## GeSSe (No. 156)
PBE+D3 results
cell volume per atom: 21.6 Å³ per atom

## Ti4Nb4C5 (No. 8), +1.2% (001) biaxial strain
PET-OMat-S (machine-learned potential) results
cell volume per atom: 13.2 Å³ per atom

## SnZnTe2 (No. 31)
LAK results
remark: doubtful: it includes the strain energy of another functional's geometry
E_form: -0.22 eV/atom

## Nb4VN5 (No. 139), +3% (100) biaxial strain
PBEsol results
net spin moment: 0.14 μB per atom